## calcium silver antimonide (CaAgSb) [F-43m]
DFT-PBEsol results
polycrystalline shear modulus in the Voigt-Reuss-Hill approximation: 28.72 GPa
modulus of elasticity (Hill average): 73.79 GPa
elastic stiffness coefficient c<sub>11</sub>: 87.87 GPa
elastic stiffness coefficient c<sub>12</sub>: 41.77 GPa
elastic stiffness coefficient c<sub>44</sub>: 33.26 GPa
ν<sub>H</sub>: 0.285

## Zn2Ga3ScO8 [R-3m]
SevenNet-0 (machine-learned potential) results
polycrystalline shear modulus in the Voigt-Reuss-Hill approximation: 61.34 GPa
modulus of elasticity (Hill average): 162.7 GPa
elastic stiffness coefficient c<sub>11</sub>: 250.8 GPa
elastic stiffness coefficient c<sub>12</sub>: 115.7 GPa
elastic stiffness coefficient c<sub>13</sub>: 99.87 GPa
elastic stiffness coefficient c<sub>33</sub>: 268.0 GPa

## Pb<sub>4</sub>SSe<sub>2</sub>Te [Cmmm]
SevenNet-0 (machine-learned potential) results
polycrystalline shear modulus in the Voigt-Reuss-Hill approximation: 18.81 GPa
modulus of elasticity (Hill average): 49.03 GPa
ν<sub>H</sub>: 0.303
longitudinal sound speed in the polycrystalline material: 2.931 km/s
polycrystalline shear wave velocity: 1.557 km/s
Θ<sub>D</sub> (elastic): 165.5 K

## barium zirconium titanium nitride (Ba<sub>2</sub>ZrTiN<sub>4</sub>) [P4mm]
MACE-MPA-0 (machine-learned potential) results
polycrystalline shear modulus in the Voigt-Reuss-Hill approximation: 38.51 GPa
modulus of elasticity (Hill average): 102.1 GPa
elastic stiffness coefficient c<sub>11</sub>: 149.0 GPa
elastic stiffness coefficient c<sub>12</sub>: 117.1 GPa
elastic stiffness coefficient c<sub>13</sub>: 61.70 GPa
elastic stiffness coefficient c<sub>33</sub>: 125.1 GPa

## Nb-Ir-Pt compound Nb<sub>3</sub>IrPt<sub>2</sub> [P4/mmm]
PET-OMat-S (machine-learned potential) results
polycrystalline shear modulus in the Voigt-Reuss-Hill approximation: 106.9 GPa
modulus of elasticity (Hill average): 277.2 GPa
elastic stiffness coefficient c<sub>11</sub>: 428.1 GPa
elastic stiffness coefficient c<sub>12</sub>: 86.05 GPa
elastic stiffness coefficient c<sub>13</sub>: 154.9 GPa
elastic stiffness coefficient c<sub>33</sub>: 394.9 GPa

## Zr2ZnGa5 [Cmmm]
PET-MAD-S 1.6 (machine-learned potential) results
polycrystalline shear modulus in the Voigt-Reuss-Hill approximation: 71.51 GPa
modulus of elasticity (Hill average): 173.4 GPa
ν<sub>H</sub>: 0.212
longitudinal sound speed in the polycrystalline material: 5.197 km/s
polycrystalline shear wave velocity: 3.141 km/s
Θ<sub>D</sub> (elastic): 401.4 K

## Sr2InBiO6 [C2/m]
DFT-PBEsol results
polycrystalline shear modulus in the Voigt-Reuss-Hill approximation: 51.91 GPa
modulus of elasticity (Hill average): 137.1 GPa
ν<sub>H</sub>: 0.321
longitudinal sound speed in the polycrystalline material: 5.315 km/s
polycrystalline shear wave velocity: 2.730 km/s

## Si<sub>7</sub>Sn [I-42m]
DFT-r2SCAN results
polycrystalline shear modulus in the Voigt-Reuss-Hill approximation: 61.11 GPa
modulus of elasticity (Hill average): 148.8 GPa
elastic stiffness coefficient c<sub>11</sub>: 149.9 GPa
elastic stiffness coefficient c<sub>12</sub>: 56.46 GPa
elastic stiffness coefficient c<sub>13</sub>: 56.84 GPa

## zinc indium telluride (Zn<sub>3</sub>In<sub>2</sub>Te<sub>2</sub>) [R-3m]
SevenNet-0 (machine-learned potential) results
remark: doubtful: it relaxed to a cell whose proportions differ from the given one's by over 8%
polycrystalline shear modulus in the Voigt-Reuss-Hill approximation: 4.19 GPa
modulus of elasticity (Hill average): 11.97 GPa
elastic stiffness coefficient c<sub>11</sub>: 34.28 GPa
elastic stiffness coefficient c<sub>12</sub>: 29.99 GPa
elastic stiffness coefficient c<sub>13</sub>: 20.08 GPa
elastic stiffness coefficient c<sub>33</sub>: 39.16 GPa

## magnesium cadmium zinc selenide (MgCdZn<sub>2</sub>Se<sub>4</sub>) [I-42m]
PET-OMAD-S (machine-learned potential) results
polycrystalline shear modulus in the Voigt-Reuss-Hill approximation: 20.26 GPa
modulus of elasticity (Hill average): 54.13 GPa
elastic stiffness coefficient c<sub>11</sub>: 69.98 GPa
elastic stiffness coefficient c<sub>12</sub>: 45.90 GPa
elastic stiffness coefficient c<sub>13</sub>: 46.93 GPa
elastic stiffness coefficient c<sub>33</sub>: 74.63 GPa

## Ag<sub>2</sub>GeSSe<sub>2</sub> [Cmc2<sub>1</sub>]
PET-OMat-S (machine-learned potential) results
polycrystalline shear modulus in the Voigt-Reuss-Hill approximation: 12.75 GPa
modulus of elasticity (Hill average): 34.91 GPa
ν<sub>H</sub>: 0.369
longitudinal sound speed in the polycrystalline material: 3.414 km/s
polycrystalline shear wave velocity: 1.557 km/s
Θ<sub>D</sub> (elastic): 178.3 K

## Ag<sub>2</sub>NiGeS<sub>4</sub> [I-4]
PET-OMat-S (machine-learned potential) results
polycrystalline shear modulus in the Voigt-Reuss-Hill approximation: 14.32 GPa
modulus of elasticity (Hill average): 39.81 GPa
elastic stiffness coefficient c<sub>11</sub>: 73.07 GPa
elastic stiffness coefficient c<sub>12</sub>: 56.86 GPa
elastic stiffness coefficient c<sub>13</sub>: 53.41 GPa
elastic stiffness coefficient c<sub>33</sub>: 68.26 GPa

## Hg<sub>5</sub>S<sub>2</sub>Se<sub>2</sub>Te [Imm2]
DFT-PBEsol results
polycrystalline shear modulus in the Voigt-Reuss-Hill approximation: 13.65 GPa
modulus of elasticity (Hill average): 37.68 GPa
ν<sub>H</sub>: 0.380
longitudinal sound speed in the polycrystalline material: 2.988 km/s
polycrystalline shear wave velocity: 1.315 km/s
Θ<sub>D</sub> (elastic): 144.8 K

## La<sub>3</sub>O<sub>4</sub>At [P4/mmm]
SG4 results
polycrystalline shear modulus in the Voigt-Reuss-Hill approximation: 31.38 GPa
modulus of elasticity (Hill average): 79.53 GPa
elastic stiffness coefficient c<sub>11</sub>: 147.9 GPa
elastic stiffness coefficient c<sub>12</sub>: 52.13 GPa
elastic stiffness coefficient c<sub>13</sub>: 26.08 GPa

## strontium zinc aluminum germanide (SrZn<sub>2</sub>AlGe) [I4mm]
PET-OMAD-S (machine-learned potential) results
polycrystalline shear modulus in the Voigt-Reuss-Hill approximation: 38.44 GPa
modulus of elasticity (Hill average): 94.46 GPa
elastic stiffness coefficient c<sub>11</sub>: 104.6 GPa
elastic stiffness coefficient c<sub>12</sub>: 24.64 GPa
elastic stiffness coefficient c<sub>13</sub>: 38.43 GPa
elastic stiffness coefficient c<sub>33</sub>: 112.6 GPa

## CaSnSb<sub>2</sub>O<sub>8</sub> [Cmmm]
MACE-MPA-0 (machine-learned potential) results
polycrystalline shear modulus in the Voigt-Reuss-Hill approximation: 74.42 GPa
modulus of elasticity (Hill average): 190.5 GPa
ν<sub>H</sub>: 0.280
longitudinal sound speed in the polycrystalline material: 6.540 km/s
polycrystalline shear wave velocity: 3.616 km/s
Θ<sub>D</sub> (elastic): 511.5 K

## zirconium vanadium nitride (ZrV<sub>2</sub>N) [P4/nmm]
PET-OMAD-S (machine-learned potential) results
polycrystalline shear modulus in the Voigt-Reuss-Hill approximation: 69.52 GPa
modulus of elasticity (Hill average): 187.0 GPa
elastic stiffness coefficient c<sub>11</sub>: 345.6 GPa
elastic stiffness coefficient c<sub>12</sub>: 158.4 GPa
elastic stiffness coefficient c<sub>13</sub>: 116.4 GPa
elastic stiffness coefficient c<sub>33</sub>: 340.5 GPa

## tin silicide (SnSi<sub>3</sub>) [Cmcm]
DFT-r2SCAN results
polycrystalline shear modulus in the Voigt-Reuss-Hill approximation: 52.94 GPa
modulus of elasticity (Hill average): 129.6 GPa
ν<sub>H</sub>: 0.224
calculated Vickers hardness (empirical relation): 7.994 GPa
longitudinal sound speed in the polycrystalline material: 6.431 km/s

## Nb4GaC2P [P-6m2]
PET-MAD-S 1.6 (machine-learned potential) results
polycrystalline shear modulus in the Voigt-Reuss-Hill approximation: 107.7 GPa
modulus of elasticity (Hill average): 271.6 GPa
elastic stiffness coefficient c<sub>11</sub>: 307.2 GPa
elastic stiffness coefficient c<sub>12</sub>: 114.4 GPa
elastic stiffness coefficient c<sub>13</sub>: 139.8 GPa
elastic stiffness coefficient c<sub>33</sub>: 299.4 GPa

## Fe-Co-Pt compound FeCo<sub>2</sub>Pt [P4/mmm]
EAM (force field) results
polycrystalline shear modulus in the Voigt-Reuss-Hill approximation: 48.36 GPa
modulus of elasticity (Hill average): 133.3 GPa
elastic stiffness coefficient c<sub>11</sub>: 213.5 GPa
elastic stiffness coefficient c<sub>12</sub>: 166.6 GPa
elastic stiffness coefficient c<sub>13</sub>: 170.1 GPa
elastic stiffness coefficient c<sub>33</sub>: 201.3 GPa

## calcium gallium oxide (CaGa<sub>2</sub>O<sub>4</sub>) [P2<sub>1</sub>/m]
MACE-MPA-0 (machine-learned potential) results
polycrystalline shear modulus in the Voigt-Reuss-Hill approximation: 59.63 GPa
modulus of elasticity (Hill average): 155.5 GPa
ν<sub>H</sub>: 0.303
longitudinal sound speed in the polycrystalline material: 6.561 km/s
polycrystalline shear wave velocity: 3.485 km/s
Θ<sub>D</sub> (elastic): 509.8 K

## NaAg2BiCl6 [R3]
PET-OMat-S (machine-learned potential) results
polycrystalline shear modulus in the Voigt-Reuss-Hill approximation: 5.41 GPa
modulus of elasticity (Hill average): 15.13 GPa
elastic stiffness coefficient c<sub>11</sub>: 34.35 GPa
elastic stiffness coefficient c<sub>12</sub>: 23.14 GPa
elastic stiffness coefficient c<sub>13</sub>: 20.22 GPa
elastic stiffness coefficient c<sub>33</sub>: 31.28 GPa

## MgTi2Sn [P4/mmm]
PET-MAD-S 1.6 (machine-learned potential) results
polycrystalline shear modulus in the Voigt-Reuss-Hill approximation: 54.03 GPa
modulus of elasticity (Hill average): 135.1 GPa
elastic stiffness coefficient c<sub>11</sub>: 136.1 GPa
elastic stiffness coefficient c<sub>12</sub>: 68.83 GPa
elastic stiffness coefficient c<sub>13</sub>: 63.54 GPa
elastic stiffness coefficient c<sub>33</sub>: 147.8 GPa

## SrHe2TiF6 [Fm-3m]
DFT (LDA) results
polycrystalline shear modulus in the Voigt-Reuss-Hill approximation: 21.46 GPa
modulus of elasticity (Hill average): 57.77 GPa
elastic stiffness coefficient c<sub>11</sub>: 166.1 GPa
elastic stiffness coefficient c<sub>12</sub>: 10.60 GPa
elastic stiffness coefficient c<sub>44</sub>: 5.39 GPa